First-principles data

[HSE06 on r2SCAN geometries] amorphous InZnO_x (In/Zn = 1/1), In atom (bonded to 6 O; 3.45 Å from the defect) at an O vacancy (charge +2; the missing O was bonded to 3 In and 1 Zn; nearest metals Zn at 1.8 Å, In at 2.5 Å, In at 2.7 Å, In at 2.7 Å and Zn at 3.0 Å) (remark: such values missed their lab check, which had only other elements; a learned potential made the glass; includes a lasting rearrangement of the glass): C_Q(¹¹⁵In) = -282 MHz
[LAK on r2SCAN geometries] underdense amorphous InGaZnO4 of density 5.24 g/cm³, In atom (neighbours O at 2.13, 2.15, 2.16 and 2.32 Å; H at 1.75 Å; nearest metal Ga at 3.00 Å; 1.75 Å from the defect) at an O vacancy holding one H (charge -1; as H on metal; the missing O was bonded to 1 In, 1 Ga and 1 Zn; nearest metals Ga at 1.5 Å, Zn at 1.7 Å, In at 2.3 Å, Zn at 3.0 Å and Zn at 3.3 Å) (remark: such values missed their lab check, which had only other elements; a learned potential made the glass; it may ionize in a larger cell; metals trap two of the electrons, and in HSE06 such forms are almost never as stable as charge +1): C_Q(¹¹⁵In) = -209 MHz, asymmetry parameter η of the electric field gradient tensor = 0.41
[LAK on r2SCAN geometries] amorphous In-Zn oxide (In:Zn = 5:1), In atom (bonded to 5 O and 1 H; to 5 O without the defect; 2.00 Å from the defect) at an O vacancy with one H 4.1 Å away (charge +1; as H on metal; the missing O was bonded to 4 In; the metals nearest to the vacant site are In at 2.2 Å, In at 2.3 Å, In at 2.5 Å, In at 2.7 Å and Zn at 2.9 Å) (remark: such values missed their lab check, which had only other elements; a learned potential made the glass): C_Q(¹¹⁵In) = -61 MHz
[r2SCAN] amorphous indium gallium zinc oxide with an atomic ratio of In:Ga:Zn = 2:3:1, In atom (bonded to 5 O at 2.08 to 2.20 Å), no defects, quench #4 (remark: such values missed their lab check, which had only other elements; a learned potential made the glass): C_Q(¹¹⁵In) = -187 MHz, asymmetry parameter η of the electric field gradient tensor = 0.76
[r2SCAN] amorphous indium gallium zinc oxide with an atomic ratio of In:Ga:Zn = 3:2:1, In atom (bonded to 5 O; 3.36 Å from the defect) at interstitial H (charge -1; as a hydroxyl; nearest metals In at 2.6 Å, In at 2.6 Å, Ga at 2.7 Å, In at 2.7 Å and Ga at 3.0 Å) (remark: such values missed their lab check, which had only other elements; a learned potential made the glass; it may ionize in a larger cell; metals trap two of the electrons, and in HSE06 such forms are almost never as stable as charge +1): C_Q(¹¹⁵In) = 317 MHz, asymmetry parameter η of the electric field gradient tensor = 0.41
[r2SCAN] amorphous InZnO_x (In/Zn = 1/5), In atom (bonded to 4 O; 3.70 Å from the defect) at an O vacancy holding two H (charge 0; as two H on metals; the missing O was bonded to 2 In and 2 Zn; nearest metals Zn at 1.9 Å, In at 2.2 Å, In at 2.5 Å, Zn at 2.7 Å and Zn at 3.6 Å) (remark: such values missed their lab check, which had only other elements; a learned potential made the glass): C_Q(¹¹⁵In) = -202 MHz, asymmetry parameter η of the electric field gradient tensor = 0.45
[r2SCAN] amorphous indium gallium zinc oxide with an atomic ratio of In:Ga:Zn = 2:1:2, In atom (bonded to 6 O; to 5 O without the defect; 2.67 Å from the defect) at interstitial H (charge +1; as a hydroxyl; nearest metals Zn at 2.4 Å, In at 2.7 Å, In at 2.7 Å, In at 2.8 Å and Zn at 2.9 Å) (remark: such values missed their lab check, which had only other elements; a learned potential made the glass): C_Q(¹¹⁵In) = 197 MHz, asymmetry parameter η of the electric field gradient tensor = 0.83
[HSE06 on r2SCAN geometries] amorphous InGaO_x (In/Ga = 2/1), In atom (bonded to 6 O; 3.40 Å from the defect) at interstitial H (charge +1; as a hydroxyl; nearest metals In at 2.5 Å, Ga at 2.6 Å, In at 2.6 Å, Ga at 2.8 Å and In at 2.8 Å) (remark: such values missed their lab check, which had only other elements; a learned potential made the glass): C_Q(¹¹⁵In) = -210 MHz
[r2SCAN] glassy In2O3, In atom (bonded to 5 O at 2.03 to 2.20 Å), no defects, quench #7 (remark: such values missed their lab check, which had only other elements; a learned potential made the glass): C_Q(¹¹⁵In) = 262 MHz, asymmetry parameter η of the electric field gradient tensor = 0.54
[r2SCAN] amorphous In-Ga oxide (In:Ga = 3:1), In atom (neighbours O at 2.04, 2.07, 2.09, 2.26 and 2.29 Å; nearest metal Ga at 3.09 Å; 2.31 Å from the defect) at an O vacancy (charge +2; the missing O was bonded to 2 In and 2 Ga; nearest metals Ga at 2.3 Å, In at 2.3 Å, Ga at 2.4 Å, In at 2.6 Å and Ga at 3.4 Å) (remark: such values missed their lab check, which had only other elements; a learned potential made the glass; includes a lasting rearrangement of the glass): C_Q(¹¹⁵In) = -288 MHz, asymmetry parameter η of the electric field gradient tensor = 0.54
[HSE06 on r2SCAN geometries] amorphous indium gallium zinc oxide with an atomic ratio of In:Ga:Zn = 2:1:1, In atom (bonded to 6 O; 3.65 Å from the defect) at an O vacancy (charge +2; the missing O was bonded to 2 In and 1 Ga; nearest metals In at 2.0 Å, In at 2.3 Å, Ga at 2.5 Å, In at 3.1 Å and In at 3.4 Å) (remark: such values missed their lab check, which had only other elements; a learned potential made the glass; includes a lasting rearrangement of the glass): C_Q(¹¹⁵In) = 118 MHz
[LAK on r2SCAN geometries] amorphous In-Ga oxide (In:Ga = 1:2), In atom (bonded to 6 O; 2.78 Å from the defect) at interstitial H (charge +1; as a hydroxyl; nearest metals Ga at 2.3 Å, Ga at 2.4 Å, In at 2.8 Å, Ga at 3.0 Å and Ga at 3.0 Å) (remark: such values missed their lab check, which had only other elements; a learned potential made the glass): C_Q(¹¹⁵In) = 224 MHz
[HSE06 on r2SCAN geometries] amorphous indium gallium zinc oxide with an atomic ratio of In:Ga:Zn = 4:1:1, In atom (bonded to 5 O; 3.56 Å from the defect) at an O vacancy (charge +2; the missing O was bonded to 4 In; nearest metals In at 2.2 Å, In at 2.4 Å, In at 2.5 Å, In at 2.7 Å and In at 3.6 Å) (remark: such values missed their lab check, which had only other elements; a learned potential made the glass): C_Q(¹¹⁵In) = 155 MHz
[HSE06 on r2SCAN geometries] amorphous In-Ga oxide (In:Ga = 1:1), In atom (bonded to 6 O at 2.10 to 2.37 Å), defect-free, quenched sample 6 (remark: such values missed their lab check, which had only other elements; a learned potential made the glass): C_Q(¹¹⁵In) = -201 MHz
[HSE06 on r2SCAN geometries] amorphous indium gallium zinc oxide with an atomic ratio of In:Ga:Zn = 10:1:1, In atom (bonded to 6 O; 3.50 Å from the defect) at interstitial H (charge -1; as a hydroxyl; nearest metals Ga at 2.7 Å, Zn at 2.7 Å, In at 2.8 Å, In at 3.0 Å and In at 3.2 Å) (remark: such values missed their lab check, which had only other elements; a learned potential made the glass; it may ionize in a larger cell; metals trap two of the electrons, and in HSE06 such forms are almost never as stable as charge +1; includes a lasting rearrangement of the glass): C_Q(¹¹⁵In) = -222 MHz
[r2SCAN] amorphous indium gallium zinc oxide with an atomic ratio of In:Ga:Zn = 2:1:3, In atom (bonded to 6 O; 2.65 Å from the defect) at interstitial H (charge +1; as a hydroxyl; nearest metals In at 2.5 Å, In at 2.7 Å, In at 2.8 Å, Zn at 2.9 Å and Zn at 3.1 Å) (remark: such values missed their lab check, which had only other elements; a learned potential made the glass): C_Q(¹¹⁵In) = 341 MHz, asymmetry parameter η of the electric field gradient tensor = 0.24
[r2SCAN] amorphous indium gallium zinc oxide with an atomic ratio of In:Ga:Zn = 5:1:3, In atom (bonded to 5 O at 2.06 to 2.25 Å), no defects, quench #6 (remark: such values missed their lab check, which had only other elements; a learned potential made the glass): C_Q(¹¹⁵In) = -139 MHz, asymmetry parameter η of the electric field gradient tensor = 0.53
[LAK on r2SCAN geometries] amorphous InZnO_x (In/Zn = 1/3), In atom (bonded to 5 O; 3.15 Å from the defect) at an O vacancy holding two H (charge +2; as one H on metal and a hydroxyl; the missing O was bonded to 4 Zn; nearest metals Zn at 1.9 Å, Zn at 1.9 Å, Zn at 2.1 Å, Zn at 3.2 Å and Zn at 3.4 Å) (remark: such values missed their lab check, which had only other elements; a learned potential made the glass): C_Q(¹¹⁵In) = -224 MHz
[LAK on r2SCAN geometries] amorphous indium gallium zinc oxide with an atomic ratio of In:Ga:Zn = 3:1:2, In atom (bonded to 6 O; 3.50 Å from the defect) at an O vacancy holding one H (charge +1; as H on metal; the missing O was bonded to 3 In and 1 Ga; nearest metals Ga at 1.9 Å, In at 2.2 Å, In at 2.3 Å, In at 2.7 Å and Zn at 3.0 Å) (remark: such values missed their lab check, which had only other elements; a learned potential made the glass): C_Q(¹¹⁵In) = 189 MHz
[r2SCAN] amorphous In-Ga-Zn oxide (In:Ga:Zn = 1:4:1), In atom (bonded to 5 O at 2.03 to 2.18 Å), defect-free, quenched sample 6 (remark: such values missed their lab check, which had only other elements; a learned potential made the glass): C_Q(¹¹⁵In) = 133 MHz, asymmetry parameter η of the electric field gradient tensor = 0.54
[LAK on r2SCAN geometries] amorphous indium gallium zinc oxide with an atomic ratio of In:Ga:Zn = 1:2:1, In atom (bonded to 6 O; 2.94 Å from the defect) at an O vacancy (charge 0; the missing O was bonded to 1 In and 2 Ga; nearest metals Ga at 1.5 Å, Ga at 1.8 Å, In at 2.9 Å, In at 2.9 Å and Zn at 3.2 Å) (remark: such values missed their lab check, which had only other elements; a learned potential made the glass): C_Q(¹¹⁵In) = 203 MHz
[HSE06 on r2SCAN geometries] amorphous indium gallium zinc oxide with an atomic ratio of In:Ga:Zn = 1:1:2, In atom (bonded to 5 O; to 6 O without the defect; 2.41 Å from the defect) at an O vacancy (charge +2; the missing O was bonded to 4 In; nearest metals In at 2.3 Å, In at 2.4 Å, In at 2.4 Å, Zn at 2.8 Å and In at 3.3 Å) (remark: such values missed their lab check, which had only other elements; a learned potential made the glass; includes a lasting rearrangement of the glass): C_Q(¹¹⁵In) = -223 MHz
[HSE06 on r2SCAN geometries] amorphous InZnO_x (In/Zn = 2/1), In atom (bonded to 5 O; 3.92 Å from the defect) at interstitial H (charge +1; as a hydroxyl; nearest metals In at 2.6 Å, In at 2.6 Å, In at 2.9 Å, In at 3.4 Å and In at 3.5 Å) (remark: such values missed their lab check, which had only other elements; a learned potential made the glass): C_Q(¹¹⁵In) = 265 MHz
[LAK on r2SCAN geometries] amorphous In-Ga oxide (In:Ga = 1:5), In atom (bonded to 6 O; 3.70 Å from the defect) at an O vacancy holding one H (charge +1; as H on metal; the missing O was bonded to 1 In and 2 Ga; nearest metals Ga at 1.9 Å, Ga at 2.1 Å, In at 2.2 Å, Ga at 3.6 Å and Ga at 3.6 Å) (remark: such values missed their lab check, which had only other elements; a learned potential made the glass): C_Q(¹¹⁵In) = 234 MHz